DFT results

Formula & Space group & Theory & E_form [eV per atom] \\
\hline
TlYBi2O6 & R3 & DFT (r2SCAN) & -1.76 \\
Fe3Zr & R-3m & DFT (r2SCAN) & -0.14 \\
GeZnZr & I4/mmm & DFT (r2SCAN) & -0.60 \\
C8H12CuN6O6 & P-1 & r2SCAN+rVV10 & -0.26 \\
Pd2SnSi & P21/m & DFT (r2SCAN) & -0.48 \\
H3O16P4V2 & P1 & r2SCAN+U & -2.15 \\
MgP3O9 & Cc & DFT (r2SCAN) & -2.28 \\
MnRu3 & Imm2 & DFT (r2SCAN) & -0.03 \\